Calculations on titanium substituting for aluminum (TiAl) in Sr3Al2P4 in C2/c (12.5% Ti) with HSE06 yield a theoretical occupied-unoccupied gap of 1.311 eV, a net spin magnetic moment per cell of 1 μ_B and a maximum site-projected spin moment of 0.759 μ_B.
With PBEsol, we obtain for Ba8Au2P2TeSeS2 in Pm (remark: doubtful: the gap is so narrow that the bands may be inverted) a harmonic average of the effective mass of holes over crystal directions of 0.477 m_0.
With LDA, we obtain for bismuth substituting for germanium (BiGe) (site 1 of 3) in Ca2Zn3GaGe4 in C222 (1 in 12) an electronic DOS in a window of about ±0.4 eV centered on the Fermi energy of 0.247 states/eV per atom.
With LDA, we obtain for a slab model of the (110) surface of ScPtAgZn (about 9 Å thick, with Cd for the outermost Ag) (remark: doubtful) an electronic DOS in a window of about ±0.2 eV centered on the Fermi energy of 0.625 states/eV per atom.
Calculations on a nanosheet of ScGeTe3 in P21/m (1 layer) with r2SCAN yield an electronic DOS in a window of about ±0.2 eV centered on the Fermi energy of 0.349 states/eV per atom.
With rVV10, we obtain for a nanosheet of AuCoF6 in P-1 (2 layers) an electron affinity of 7.65 eV.
Calculations on a neutral sulfur antisite on the platinum site (SPt) in platinum disulphide in Fd-3m (24-atom cell) with DD-r2SCANH yield a theoretical largest energy gap near the Fermi level of 1.014 eV and a theoretical occupied-unoccupied gap of 1.014 eV. Experimentally, undoped PtS2 (P-3m1) has a band gap of 0.95 eV (layer-type structure).
Calculations on sodium substituting for lutetium (Na_Lu) in zircon-type lutetium vanadate in I41/amd (1 in 6) with r2SCAN yield a cell parameter a of 7.041 Å, a unit-cell edge length c of 6.238 Å, a ⟨dNN⟩ (dopant site, 8-fold coordination) of 2.427 Å and a lattice volume change on a per-atom basis of 1.079 %.
With HSE06+D3, we obtain for As2S2Se in P21/c a CBM effective mass of 0.56 m_0.
Calculations on Zr3Rh2PdAlIn2 in Amm2 with r2SCAN yield a K0 of 138 GPa.
With LDA, we obtain for a neutral Ge vacancy (site 8 of 11) in SnGe15 in Amm2 (32-atom cell, Sn-rich) (remark: doubtful) a ΔEf of 2.48 eV.
Calculations on yttrium substituting for tin (YSn) in pyrite-type tin(IV) oxide in Pa-3 (1 in 8) with PBEsol0 yield a theoretical largest energy gap near the Fermi level of 2.454 eV, a net spin magnetic moment per cell of 1 μ_B and a maximum site-projected spin moment of 0.249 μ_B. Experiment gives undoped SnO2 (P42/mnm) a band gap of 3.54 eV.
Calculations on Ta6NiGe2 in P-62m with LDA (remark: doubtful: it includes the strain energy of another functional's geometry) yield a ΔHf of -0.30 eV per atom.
With PET-MAD-S 1.6 (machine-learned potential), we obtain for sodium substituting for magnesium (NaMg) in Mg2CuAlSe4 in I-42m (1 in 8) a substitutional energy of 1.12 eV.
With optB88-vdW, we obtain for indium substituting for aluminum (InAl) (4-fold site) in C2A in Fmmm (1 in 8) a theoretical largest energy gap near the Fermi level of 2.737 eV and a theoretical occupied-unoccupied gap of 2.737 eV.
Calculations on carbon substituting for phosphorus (CP) (4-fold site) in RbKAuP in Amm2 (1 in 8) with HISS yield a theoretical largest energy gap near the Fermi level of 1.203 eV, a theoretical occupied-unoccupied gap of 1.203 eV, a net spin magnetic moment per cell of 1 μ_B and a maximum site-projected spin moment of 0.421 μ_B.